When monoclinic AgCdAlTe<sub>3</sub> [Cm, no. 8] is calculated with r2SCAN+rVV10 with HSE06 band edges, the Fermi-level limit for hole doping measured upward from the top of the valence band is 0.02 eV and the n-type pinning energy below the conduction band minimum is 0.60 eV.

We ran r2SCAN+U on monoclinic In<sub>2</sub>V<sub>2</sub>O<sub>7</sub> [Cm, no. 8] and found that its magnetic moment per atom is 0.18 Bohr magnetons per atom.

We ran r2SCAN on monoclinic Ca<sub>3</sub>YV<sub>4</sub>O<sub>12</sub> [Pm, no. 6] and found that its magnetic moment per atom is 0.00 Bohr magnetons per atom.

We ran r2SCAN on the neutral platinum vacancy (VPt) in tetragonal Pt<sub>5</sub>InSi [P4/mmm, no. 123] (site 1a at 0 0 0, Pt-rich) and found that its defect formation enthalpy ΔH<sub>f</sub> is 0.59 eV.